First-principles data

| Formula | System | Theory | Remark | Result |
|---|---|---|---|---|
| slab model of the orthorhombic Pca21 ZrO2 (111) surface (free-standing, 5 cation layers) | polar axis c, with 4 × (O added as a peroxide) on each face per 46 Å² cell | r2SCAN+rVV10 | the same calculation in HSE06 missed its lab check; the k-mesh can miss a band edge | bulk-referenced IP on the positive side of the polarization 7.35 eV; IP (bulk VBM, P⁻ surface) 8.57 eV |
| a free-standing (010) film of 4 cation layers cut from polar orthorhombic (Pca21) Hf0.5Zr0.5O2 | polar axis c, Hf and Zr in alternate planes, with 2 × (O replaced by 2 F) on each face per 27 Å² cell | HSE06 on r2SCAN+rVV10 geometries | this method missed its lab check; it may have no barrier to the lower form; only metastable; the k-mesh can miss a band edge | IE from the bulk valence band edge (higher-E_vac face) 10.89 eV; IP (bulk VBM, lower-vacuum-level side) 8.64 eV |
| free-standing (001) slab of tetragonal (P42/nmc) HfO2 with 6 cation layers | indexed on a 3.6 × 3.6 × 5.2 Å cell, with 2 HF taken up on each face per 25 Å² cell | one-shot HSE06 on r2SCAN+rVV10 orbitals and geometries | not checked against measurements; it may have no barrier to the lower form; sensitive to the arrangement of H; only metastable; the k-mesh can miss a band edge | ionization energy averaged over both surfaces 8.25 eV; electron affinity χ (two-surface average) 2.30 eV; calculated E_gap (counting any surface states) 5.95 eV |